Computed values

Within r²SCAN+rVV10//rev-vdW-DF2, surface-bound SiBrI3 on silicon-terminated Mo3Si(110) (remark: the same calculation in rev-vdW-DF2 missed its lab check) is found to have an energy of adsorption (negative = exothermic) of -2.40 eV and a ΔEf [HBr(g)/SiH4(g)/HI(g)/H2(g) reference] of -5.24 eV. Within r²SCAN+rVV10, bis(ethylcyclopentadienyl)ruthenium adsorbed on a full inhibitor layer of bis(dimethylamino)dimethylsilane (bound by SiMe2(NMe2)2 → SiC4H12N* + C2H6N*; 1.1 per nm²) on bare TiN(100) surface (surface cell area 1.78 nm²) is found to have a minimum interatomic distance between H of the adsorbed molecule and Ti of the substrate surface of 3.22 Å, a h(Ru) of the precursor above the uppermost heavy atom of the unperturbed layer of 2.7 Å and a sum of the Bader net atomic charges over the adsorbed molecule of -0.02 e. the gas-phase reaction Si(OMe)3(StBu) → Si(OMe)3(SH) + Me2C=CH2 was studied in ωB97M-V//PBE0-D3(BJ) (remark: not checked against measurements), where its single-step enthalpy barrier at 298 K equals 206.2 kJ mol⁻¹, its Δ‡G (one step, 298 K, 1 bar) equals 202 kJ mol⁻¹, its Δ‡G (one step, 500 K, 1 bar) equals 199 kJ mol⁻¹ and its Δ‡G (one step, 700 K, 1 bar) equals 197 kJ mol⁻¹. Within PBE0-D3(BJ)/SMD//B3LYP-D4 with no outer waters and a literature proton hydration energy, the aqueous half-reaction [Mn(OH)3(H2O)3] + e⁻ ⇌ [Mn(OH)3(H2O)]⁻ + 2 H2O (remark: the same calculation in ωB97M-V/SMD missed its lab check; the method's mean absolute error on like measurements is 0.38 V) is found to have a standard reduction potential vs. SHE of -0.18 V. An O atom (bonded to 1 In and 3 Zn; 2.86 Å from the defect) at an O vacancy (charge 0; the missing O was bonded to 2 In and 2 Zn; nearest metals In at 2.0 Å, Zn at 2.0 Å, Zn at 2.1 Å, In at 2.4 Å and Zn at 3.4 Å) in amorphous In-Zn oxide (In:Zn = 1:2) was studied in r2SCAN meta-GGA (remark: not checked against measurements; a learned potential made the glass; it may ionize in a larger cell; with the core hole its sign may differ), where its initial-state O 1s core-level binding energy shift relative to the O average in the defect-free film equals -0.20 eV and its change in the atom's initial-state O 1s binding energy on introducing the defect equals 0.15 eV. Within ωB97M-V//ωB97X-D3(BJ), the gas-phase dissociative ionization e⁻ + MoF4Cl → MoF4⁺ + Cl + 2 e⁻ (remark: not checked against measurements) is found to have a thermochemical onset at 0 K of 12.12 eV. the Ni–Cd pair (neutral atoms, isolated) (lowest-lying state found, central collision (b = 0), energy in the centre-of-mass frame) was studied in scalar-relativistic r²SCAN (remark: not checked against measurements), where its classical turning point at 1000 eV equals 0.613 Å and its classical turning point at 3000 eV equals 0.4421 Å. The ligand transfer F* + HCl → Cl* + HF, which hands Cl to a top Hf atom (originally bonded to 5 F and 3 O) on fluorinated monoclinic HfO2(-111), with 18.3 F per nm² (1.31 nm² cell) was studied in r²SCAN+rVV10 (remark: not checked against measurements; the starting site has a lower form; the surface is metastable, as it has a lower form), where its ΔE_ads before reaction (negative if bound) equals -0.40 eV. iPrCpH adsorbed on bare Cu(111) (coverage 1.14 per nm², intact) was studied in r²SCAN+rVV10, where its net Bader charge of the adsorbate equals -0.05 e and its change in surface work function due to the adsorbate equals -1.27 eV. The reaction Si-CH3 + HCl → Si-Cl + CH4 of one molecule with one Si-CH3 bond in Si27C18O45H54 model of porous organosilicate glass (SiCOH) with two methyls for every three silicon atoms (site selected as typical, Si–C distance 1.84 Å, first shell of 3 O and 1 C for the attacked Si, 3 H and 1 Si for the leaving C, Si–C–neighbor angles 111°, 111°, 112°) was studied in r²SCAN+rVV10 (remark: barely checked against measurements; the glass is a bond-switching model; probably about 0.2 eV too low, to judge by coupled cluster on molecules), where its TS energy (relative to the isolated molecule and bare glass) equals 1.66 eV and its activation barrier ΔE‡ referenced to the molecule's most stable precursor state at the bond equals 1.99 eV. the gas-phase dissociative electron attachment e⁻ + SiHMeCl2 → SiHMeCl⁻ + Cl was studied in CCSD(T)//ωB97X-D3(BJ) (remark: not checked against measurements), where its thermochemical onset at 0 K equals 3.18 eV. Within scalar-relativistic r²SCAN, the B–Te pair (neutral atoms, isolated) (lowest electronic state found, unrestricted calculation) is found to have a net number of unpaired spins at a separation of 1 Å of 1, a net number of unpaired spins at a separation of 1.1 Å of 1, a net number of unpaired spins at a separation of 1.2 Å of 1, a net number of unpaired spins at a separation of 1.3 Å of 1, a net number of unpaired spins at a separation of 1.4 Å of 1 and a net number of unpaired spins at a separation of 1.5 Å of 1. (0001)-oriented wurtzite AlN between short-circuited (110)-oriented RhAl electrodes (8-cation-layer film, RhAl electrodes (CsCl structure) strained to the film's lattice, monodomain, sharp interfaces) was studied in RPBE on r²SCAN+rVV10 geometries (remark: not checked against measurements; the electrode is strained by up to 6.4%; sensitive to the k-mesh), where its normal component of the electric field within the film (negative if directed against the polarisation) equals -0.9 MV/cm. an adatom of Hf on free-standing monolayer 1T-SnS2 was studied in dielectric-dependent range-separated hybrid r²SCAN (remark: depends on the cell's size; the same atoms are lower as another defect; such values missed their lab check), where its (+/0) defect level above the top of the valence band equals 2.52 eV, its (+/0) defect level below the bottom of the conduction band equals 1.07 eV, its ε(+1/0) vs. vacuum equals -5.51 eV, its (0/-) defect level above the top of the valence band equals 2.77 eV, its (0/-) defect level below the bottom of the conduction band equals 0.81 eV and its ε(0/-1) vs. vacuum equals -5.25 eV. Sb on Cu's site in Cu2O (Pn-3m) was studied in HSE06 hybrid DFT, where its closest antimony–oxygen distance, charge state +2 equals 2.13 Å, its displacement of Sb from the lattice site in charge state +2 equals 0.01 Å, its closest antimony–oxygen distance, charge state +1 equals 2.17 Å, its displacement of Sb from the lattice site in charge state +1 equals 0.01 Å, its closest antimony–oxygen distance, charge state 0 equals 2.23 Å and its displacement of Sb from the lattice site in charge state 0 equals 0.00 Å. one N atom replacing one O atom in amorphous In-Zn oxide (In:Zn atomic ratio 2:1) (charge 0, with N bonded to Zn at 1.99 Å, Zn at 2.00 Å, In at 2.13 Å, In at 2.18 Å) was studied in r2SCAN meta-GGA (remark: a learned potential made the glass), where its q_Bader of that N equals -1.29 e.